rhombohedral Zn₃CdO₄ [R-3m]
functional: DFT-PBEsol
ΔH_f: -1.28 eV/atom

tetragonal GaCo₄Fe₃ [P4/mmm]
functional: SevenNet-0 (machine-learned potential)
ΔH_f: -0.11 eV/atom

hexagonal Zn₂MgSe₃ [P6₃mc]
functional: hybrid DFT (HSE06)
remark: doubtful: it includes the strain energy of another functional's geometry
ΔH_f: -1.04 eV/atom

In2Al3P4Sb [R3m]
functional: DFT-PBEsol
ΔH_f: -0.29 eV/atom

Mg2Cd2Se2TeS [P1]
functional: DFT-PBEsol
ΔH_f: -0.84 eV/atom

cubic Mg₂C (dimagnesium carbide) [Fm-3m]
functional: DFT-PBEsol
ΔH_f: 0.24 eV/atom

orthorhombic Pb₃SiO₈ [Immm]
functional: DFT-PBEsol
ΔH_f: -1.23 eV/atom

tetragonal MgHgC₄N₄S₄ [I-4]
functional: DFT-PBEsol
ΔH_f: -0.01 eV/atom

La2PtPb3 [Imm2]
functional: BLYP
remark: doubtful: it includes the strain energy of another functional's geometry
ΔH_f: -0.48 eV/atom

tetragonal Sn₂HgNiY [I-4m2]
functional: DFT (r2SCAN)
ΔH_f: -0.17 eV/atom

Ca2Rh3As [R-3m]
functional: SevenNet-l3i5 (machine-learned potential)
ΔH_f: -0.65 eV/atom

orthorhombic Hf₂N₂Te [Immm]
functional: DFT (r2SCAN)
ΔH_f: -1.72 eV/atom